Simulation summary

According to hybrid DFT (HSE06), a nearest-neighbor S<sub>O</sub>–Ti<sub>Hf</sub> pair in monoclinic hafnium dioxide (charge -2, spin 1, on the O site with 3 Hf at a mean 2.08 Å, about C1 symmetry, nucleus: Hf with 6 O at 2.02 to 2.29 Å and 1 S at 2.51 Å, 3.46 Å from the atom with the most spin) (remark: hardly checked against measurements for such a metal; the isotropic part lacks core polarization) has an A<sub>iso</sub>(¹⁷⁷Hf) of 9.48 MHz and an axial part (A∥ − A<sub>iso</sub>)/2 of the ¹⁷⁷Hf hyperfine tensor of 0.25 MHz.

At the DD-PBE0 on HSE06 geometries level, Sc on Hf's site next to a vacancy of O in HfZrO4 (Pc) (polar orthorhombic phase, Hf and Zr in alternate (001) planes, charge 0, spin 1/2, on the O site with 2 Hf and 1 Zr at a mean 2.11 Å, about C1 symmetry, nucleus: Hf with 6 O at 2.02 to 2.22 Å, 3.61 Å from the atom with the most spin) (remark: the isotropic part lacks core polarization) shows an A<sub>iso</sub>(¹⁷⁷Hf) of 60.3 MHz and an axial part (A∥ − A<sub>iso</sub>)/2 of the ¹⁷⁷Hf hyperfine tensor of 8.14 MHz.